[vdW-DF-C09] TaZrTi2O8 (P422): density of states within about 0.4 eV of the Fermi level = 0.412 states/eV per atom, spin polarisation near the Fermi level = 57.84 %, largest spin moment on one atom = 0.378 μB
[optB88-vdW] IrAlO4 (I41md), +1% uniaxial strain along [110]: density of states within about 0.4 eV of the Fermi level = 0.327 states/eV per atom
[DFT (PBEsol)] ZrTaCSn (P3m1), P3m1 order with 33% unlike pairs: density of states within about 0.4 eV of the Fermi level = 0.473 states/eV per atom
[MS-PBEl] Sr2NiTaO6 (Fm-3m), FM ordering: density of states within about 0.4 eV of the Fermi level = 0.145 states/eV per atom, spin polarisation near the Fermi level = 98.41 %, largest spin moment on one atom = 1.029 μB
[AM05] TaNbAsO7F (Amm2), on the lattice of TaNbSbO7F: density of states within about 0.4 eV of the Fermi level = 0.216 states/eV per atom
[r2SCAN+SOC] TaNbNi2Si2 (Pmn21), at 4 GPa: density of states within about 0.4 eV of the Fermi level = 0.555 states/eV per atom
[DFT (PBEsol)] CoPt4 (I4/mmm), spins ferromagnetic: density of states within about 0.4 eV of the Fermi level = 1.315 states/eV per atom, spin polarisation near the Fermi level = -14.97 %, largest spin moment on one atom = 1.921 μB
[mTASK] La3GeS2 (C2/m), chemically ordered, C2/m: density of states within about 0.4 eV of the Fermi level = 0.287 states/eV per atom
[r2SCAN meta-GGA] LuY5Bi6 (C2/m): density of states within about 0.4 eV of the Fermi level = 0.124 states/eV per atom
[r2SCAN meta-GGA] HfV2Ta6C6 (Immm), -3.6% equibiaxial strain in (010), other strain components zero: density of states within about 0.4 eV of the Fermi level = 0.412 states/eV per atom, energy relative to the unstrained cell = 68.25 meV/atom, mean in-plane stress, positive in tension = -26.42 GPa
[rSCAN] Hf3Zr2RuN6 (P3m1): density of states within about 0.4 eV of the Fermi level = 0.304 states/eV per atom
[r2SCAN meta-GGA] Hf8V3CrIr4 (Pm-3m): density of states within about 0.4 eV of the Fermi level = 0.540 states/eV per atom, spin polarisation near the Fermi level = -67.81 %, largest spin moment on one atom = 2.037 μB
[OFR2] TiMoGe (Pnma): density of states within about 0.4 eV of the Fermi level = 0.529 states/eV per atom
[HSE06 hybrid DFT] Ta5Nb3N6 (C2/m): density of states within about 0.4 eV of the Fermi level = 0.271 states/eV per atom, shear modulus (Hill average) = 184.0 GPa, Young's modulus (Hill average) = 466.0 GPa, Poisson's ratio (Hill average) = 0.267, longitudinal speed of sound in a polycrystal = 6.692 km/s, transverse speed of sound in a polycrystal = 3.775 km/s
[AM05] SrLaCu2Al12 (I4/mmm), in the SrLaCu2Ga12 lattice: density of states within about 0.4 eV of the Fermi level = 0.264 states/eV per atom
[HSE06 hybrid DFT] Nb3MnSi2Sn2 (P-6m2), in the Nb3TiSi2Sn2 lattice: density of states within about 0.4 eV of the Fermi level = 0.350 states/eV per atom, spin polarisation near the Fermi level = 6.09 %, largest spin moment on one atom = 3.756 μB
[HSE06 hybrid DFT] Al6N3PAs2 (P3m1): density of states within about 0.4 eV of the Fermi level = 0.037 states/eV per atom
[HSE12s] Ti2Nb4Ni9 (Cm): density of states within about 0.4 eV of the Fermi level = 0.670 states/eV per atom
[r2SCAN meta-GGA] CrCu2 (I4/mmm), on the lattice of CrAu2: density of states within about 0.4 eV of the Fermi level = 0.393 states/eV per atom, largest spin moment on one atom = 3.843 μB
[DFT-LDA] CV2 (Pbcn): density of states within about 0.4 eV of the Fermi level = 0.692 states/eV per atom
[r2SCAN meta-GGA] Ga2Sn4BiAs (Aem2), +2.4% biaxial strain in the (001) plane: density of states within about 0.4 eV of the Fermi level = 0.130 states/eV per atom, energy relative to the unstrained cell = 7.404 meV/atom, mean in-plane stress, positive in tension = 1.512 GPa
[GFN1-xTB (tight binding)] Ge7Si4C3 (R3m): density of states within about 0.4 eV of the Fermi level = 0.144 states/eV per atom
[r2SCAN meta-GGA] MoAl5 (R-3c): density of states within about 0.4 eV of the Fermi level = 0.253 states/eV per atom, energy relative to the P321 structure = 2.48 meV/atom
[mBEEF] HfZr2Pd4As4 (Pm), ε_[001] = +0.75%, uniaxial (remark: doubtful: the average over energy may be far from the value at the Fermi level itself, and can even change the other way): density of states within about 0.4 eV of the Fermi level = 0.208 states/eV per atom
[DFT-LDA] AmBi (R-3m): density of states within about 0.4 eV of the Fermi level = 2.322 states/eV per atom, highest zone-centre vibration of the computed cell = 111.9 cm⁻¹, largest spin moment on one atom = 6.253 μB
[HSE06 hybrid DFT] Ba3Ta2CrO9 (P-3m1), ε_[0001] = -1%, uniaxial: density of states within about 0.4 eV of the Fermi level = 0.106 states/eV per atom, spin polarisation near the Fermi level = -89.76 %, largest spin moment on one atom = 2.444 μB
[DFT-LDA] NbCu2CoAl2 (Pmma): density of states within about 0.4 eV of the Fermi level = 0.547 states/eV per atom
[DFT-LDA] Ga2SbAs (P-6m2): density of states within about 0.4 eV of the Fermi level = 0.437 states/eV per atom
[r2SCAN+rVV10] VZrPt2S8 (P3m1): density of states within about 0.4 eV of the Fermi level = 0.272 states/eV per atom, spin polarisation near the Fermi level = 67.48 %, largest spin moment on one atom = 1.389 μB
[TASK] AuCu2GeTe4 (Aem2): density of states within about 0.4 eV of the Fermi level = 0.384 states/eV per atom
[v2-sregTM] Ta4CrW3N4 (I4mm), +3% equibiaxial strain in (001), other strain components zero: density of states within about 0.4 eV of the Fermi level = 0.331 states/eV per atom
[AM05] LaCuN3 (R-3m): density of states within about 0.4 eV of the Fermi level = 0.712 states/eV per atom